When triclinic YFeW2O8 (P-1, #2) is calculated with r²SCAN+U, the average electron effective mass is 5.50 m_e. When Cu2CdSiSeS3 (Cm) is calculated with r2SCAN meta-GGA, the average electron effective mass is 0.21 m_e.